r²SCAN predicts that Ti3C2 in C2/m has a mean Bader charge (Ti) of 1.39 e and a mean Bader charge (C) of -2.08 e.

r2SCAN+U gives MgTaMoO6 in #102 a mean Bader charge (Mg) of 1.77 e, a mean Bader charge (Ta) of 3.05 e, a mean Bader charge (Mo) of 2.71 e and a mean Bader charge (O) of -1.26 e.

r²SCAN predicts that Ba2Ag5GaAl4 in #38 has a mean Bader charge (Ba) of 1.25 e, a mean Bader charge (Ag) of -1.16 e, a mean Bader charge (Ga) of -0.77 e and a mean Bader charge (Al) of 1.02 e.

r²SCAN predicts that Y3Pd12Bi in #123 has a mean Bader charge (Y) of 1.74 e, a mean Bader charge (Pd) of -0.49 e and a mean Bader charge (Bi) of 0.71 e.

r2SCAN+U predicts that LiMn2F6 in #5 has a mean Bader charge (Li) of 0.93 e, a mean Bader charge (Mn) of 1.84 e and a mean Bader charge (F) of -0.77 e.

r²SCAN gives ScZr2In3 in #65 a mean Bader charge (Sc) of 1.27 e, a mean Bader charge (Zr) of 0.86 e and a mean Bader charge (In) of -0.99 e.

r2SCAN+rVV10 gives LuTe3 in Cmcm a mean Bader charge (Lu) of 1.78 e and a mean Bader charge (Te) of -0.59 e.

r2SCAN+rVV10 predicts that AgHg2GaTe4 in #121 has a mean Bader charge (Ag) of 0.15 e, a mean Bader charge (Hg) of 0.17 e, a mean Bader charge (Ga) of 0.71 e and a mean Bader charge (Te) of -0.30 e.

r²SCAN predicts that AgGaCr2O8 in #147 has a mean Bader charge (Ag) of 0.82 e, a mean Bader charge (Ga) of 2.12 e, a mean Bader charge (Cr) of 2.23 e and a mean Bader charge (O) of -0.92 e.

r²SCAN gives HgF2 in #225 a mean Bader charge (Hg) of 1.38 e and a mean Bader charge (F) of -0.69 e.

r2SCAN+rVV10 predicts that BiSc3Te2 in #139 has a mean Bader charge (Bi) of -1.62 e, a mean Bader charge (Sc) of 1.53 e and a mean Bader charge (Te) of -1.48 e.

r²SCAN gives Mo3CrGa2C2 in #156 a mean Bader charge (Mo) of 0.83 e, a mean Bader charge (Cr) of 1.04 e, a mean Bader charge (Ga) of -0.28 e and a mean Bader charge (C) of -1.49 e.

r²SCAN gives Ti2Nb4In3C3 in C2/c a mean Bader charge (Ti) of 1.45 e, a mean Bader charge (Nb) of 1.22 e, a mean Bader charge (In) of -0.64 e and a mean Bader charge (C) of -1.96 e.

r²SCAN gives La2Pd3Si2 in #12 a mean Bader charge (La) of 1.41 e, a mean Bader charge (Pd) of -0.80 e and a mean Bader charge (Si) of -0.22 e.

r²SCAN gives TiTaRh2 in #123 a mean Bader charge (Ti) of 1.48 e, a mean Bader charge (Ta) of 1.05 e and a mean Bader charge (Rh) of -1.26 e.

r2SCAN+U gives Cs3Ac3PuO8 in #166 a mean Bader charge (Cs) of 0.81 e, a mean Bader charge (Ac) of 2.20 e, a mean Bader charge (Pu) of 2.37 e and a mean Bader charge (O) of -1.42 e.

r2SCAN+rVV10 predicts that BaAg2SnSe4 in #23 has a mean Bader charge (Ag) of 0.28 e, a mean Bader charge (Ba) of 1.50 e, a mean Bader charge (Sn) of 1.28 e and a mean Bader charge (Se) of -0.84 e.

r2SCAN+rVV10 predicts that YTe2 in #129 has a mean Bader charge (Y) of 1.84 e and a mean Bader charge (Te) of -0.92 e.

r²SCAN predicts that Hf5Sn3S in #193 has a mean Bader charge (Hf) of 1.23 e, a mean Bader charge (Sn) of -1.55 e and a mean Bader charge (S) of -1.50 e.

r²SCAN predicts that Ca3ScSn12 in #123 has a mean Bader charge (Ca) of 1.33 e, a mean Bader charge (Sc) of 1.44 e and a mean Bader charge (Sn) of -0.45 e.

r²SCAN predicts that Ti4AuC2Sb in #187 has a mean Bader charge (Ti) of 1.55 e, a mean Bader charge (Au) of -1.15 e, a mean Bader charge (C) of -2.08 e and a mean Bader charge (Sb) of -0.89 e.

r2SCAN+rVV10 predicts that C16H12CdN6S4 in #14 has a mean Bader charge (Cd) of 1.32 e, a mean Bader charge (C) of 0.26 e, a mean Bader charge (N) of -1.39 e, a mean Bader charge (H) of 0.19 e and a mean Bader charge (S) of 0.15 e.

r2SCAN+rVV10 gives RbLiNbCl6 in #163 a mean Bader charge (Rb) of 0.89 e, a mean Bader charge (Li) of 0.91 e, a mean Bader charge (Nb) of 2.22 e and a mean Bader charge (Cl) of -0.67 e.

r2SCAN+rVV10 gives CsK2BSe3 in #59 a mean Bader charge (Cs) of 0.82 e, a mean Bader charge (K) of 0.79 e, a mean Bader charge (B) of 0.95 e and a mean Bader charge (Se) of -1.12 e.

r²SCAN gives Y2Cu3Ag in #99 a mean Bader charge (Y) of 1.57 e, a mean Bader charge (Cu) of -0.76 e and a mean Bader charge (Ag) of -0.85 e.

r2SCAN+rVV10 predicts that TlScP2S6 in #43 has a mean Bader charge (Tl) of 0.65 e, a mean Bader charge (Sc) of 1.86 e, a mean Bader charge (P) of 1.32 e and a mean Bader charge (S) of -0.86 e.

r2SCAN+rVV10 gives C9H4BrNS3 in C2/c a mean Bader charge (C) of -0.03 e, a mean Bader charge (H) of 0.10 e, a mean Bader charge (N) of -1.26 e, a mean Bader charge (S) of 0.38 e and a mean Bader charge (Br) of 0.01 e.

r²SCAN gives ErHg2 in #191 a mean Bader charge (Er) of 1.58 e and a mean Bader charge (Hg) of -0.79 e.

r²SCAN gives Gd2YMg3Rh2Cu in Amm2 a mean Bader charge (Gd) of 1.32 e, a mean Bader charge (Y) of 1.54 e, a mean Bader charge (Mg) of 1.32 e, a mean Bader charge (Rh) of -2.63 e and a mean Bader charge (Cu) of -2.89 e.

r²SCAN predicts that LaCuZn in #62 has a mean Bader charge (La) of 1.30 e, a mean Bader charge (Cu) of -0.79 e and a mean Bader charge (Zn) of -0.51 e.

r2SCAN+rVV10 gives SrAs in #71 a mean Bader charge (Sr) of 1.41 e and a mean Bader charge (As) of -1.41 e.

r²SCAN gives LaPd2BiSb in #129 a mean Bader charge (La) of 1.62 e, a mean Bader charge (Pd) of -0.71 e, a mean Bader charge (Bi) of 0.00 e and a mean Bader charge (Sb) of -0.19 e.